Simulation summary

Task: estimate the LAK on r2SCAN geometries result for an O atom (bonded to 2 In and 2 Zn at 1.98 to 2.19 Å) in low-density amorphous InGaZnO4 (5.24 g/cm³) (pristine structure from quench run 2) (remark: such values missed their lab check; a learned potential made the glass).
Answer: ¹⁷O quadrupolar coupling constant C_Q -1.95 MHz